| crystal | symmetry | system | method | remark | result |
|---|---|---|---|---|---|
| trisilver arsenate | No. 2 | neutral Vac(O) defect (site 2 of 4), 32-atom cell, μi = μi(pure element) | GGA-PBEsol | - | formation energy 1.50 eV |
| D022 vanadium trialuminide | No. 139 | - | SCAN | - | density of states within about 0.4 eV of the Fermi level 0.252 states/eV per atom |
| AlCo₂Ta | No. 225 | (110) slab, 8.3 Å thick layer | GGA-PBEsol | - | work function 4.71 eV |
| Ag2SnTe3 | Cc | S substituting for Te (site 3 of 3), 1 in 18 | r²SCAN | - | lattice constant a 7.779 Å; lattice constant b 13.69 Å; lattice constant c 7.836 Å; mean distance from the doped site to its 4 nearest neighbours 2.518 Å; change in volume per atom -1.726 % |
| GaMgPdRh | No. 216 | - | r²SCAN | - | lattice constant a 6.116 Å |
| In2Te | P-3m1 | (0001) surface, 16.6 Å film | HSE06 | - | calculated band gap 0.00 eV |
| Bi₂Rh₃S₂ | No. 199 | neutral Hᵢ defect, 28 atoms/cell | BEEF-vdW | doubtful: the cells may differ in a second way, such as a distortion that only some of them made, so their differences needn't come from the stated change | density of states within about 0.4 eV of the Fermi level 0.453 states/eV per atom |
| Ga₂Sc₅Sn | No. 69 | Zn(Sn) defect, 1-in-4 replacement | HSE06 | - | density of states within about 0.4 eV of the Fermi level 0.673 states/eV per atom |
| CeCrS₃ | No. 62 | (010) slab, 7.4 Å thick layer | GGA-PBEsol | - | work function 4.44 eV |
| elemental tantalum | No. 229 | Cr(Ta) defect, 1-in-32 replacement | AM05 | - | density of states within about 0.4 eV of the Fermi level 1.278 states/eV per atom |
| CsI₆K₂Y | No. 146 | neutral Cs(K) defect (site 1 of 2), 30 atoms/cell | HSE06 | - | mean outward shift of the defect site's first shell of neighbours 0.181 Å; largest shift of a host atom 0.560 Å |
| Ti2Fe3Sb2 | R3m | Se substituting for Sb (13-fold site), 1 in 8 | PET-OMat-S+D3(BJ) (machine-learned potential) | - | substitution energy 0.43 eV |